DFT results

According to r²SCAN, a NbVO₅(010) slab (Cm) (thickness t = 5.5 Å) has a theoretical band gap of 2.17 eV.
At the GGA-PBE level, an orthorhombic Mo₂C(010) slab (thickness t = 9.0 Å) shows a density of states within about 0.2 eV of the Fermi level of 0.673 states/eV per atom.
According to GGA-PBEsol, a TiWNi₂(110) slab (P4/mmm) (thickness t = 7.5 Å) has a mean distance to the nearest neighbour of 2.513 Å, a distance between the film's outermost nuclei of 5.968 Å and a shortest distance between two atoms of 2.456 Å.
According to PBEsol+D3, ordered Cs₀.₅K₀.₅NaSe (P-4m2) has a volume of 34.7 Å³/atom.
According to vdW-DF2, a TiVO₄(010) slab (Cmmm) (thickness t = 6.6 Å) has an electron affinity of 5.49 eV.
According to PBE+D3(BJ), a freestanding sheet of BiSbSe₂I₂ (Pmc2₁) (layer count 1) has an ionization potential of 5.97 eV.
According to r²SCAN, CdHgZnTe3 (P3m1) (under -2.4% of biaxial strain in the (0001) plane (on the ordered crystal's own axes)) has a theoretical widest gap near the Fermi level of 0.560 eV and a theoretical gap between filled and empty levels of 0.560 eV.
At the AM05 level, ordered Zr₀.₂₅Ti₀.₇₅GeSi (C222) (remark: doubtful: it includes the strain energy of another functional's geometry) shows a formation energy of -0.60 eV/atom.
At the DFT-LDA level, Ni₂GaAl₂ (P3m1) shows a lowest optical phonon at the zone centre (negative if imaginary) of 159.0 cm⁻¹.
At the rSCAN level, an ordered In₀.₂₅Ga₀.₂₅Al₀.₅Sb(010) slab (Cm) (thickness t = 11.0 Å) shows an ionization potential of 4.96 eV.
According to GGA-PBEsol, TaNb3N4 (P-6m2) has a density of states within about 0.4 eV of the Fermi level of 0.114 states/eV per atom.
At the vdW-DF-cx level, PtPdSi₂ (Pmc2₁) shows a density of states within about 0.2 eV of the Fermi level of 0.273 states/eV per atom.
At the WC level, a (110)-cut slab of RhPd (t_film ≈ 8 Å, surface ∥ parent {100}_cubic) shows a work function of 5.05 eV.
At the optB88-vdW level, the (110) surface of zinc-blende SiGe (F-43m) (11.8 Å film, hydrogen-capped) shows an electron affinity of 3.48 eV.
At the GGA-PBEsol level, Ca₃LaIn₄ (I-4m2) shows a density of 5.318 g/cm³, a mean distance to the nearest neighbour of 3.235 Å, a lattice constant a of 7.303 Å, a lattice constant c of 8.412 Å, a mean distance from Ca to its 12 nearest neighbours of 3.454 Å and a mean distance from La to its 12 nearest neighbours of 3.458 Å.
According to GLLB-SC, ZnSiCS (R3m) has a hole mass (harmonic mean over directions) of 0.505 m_e.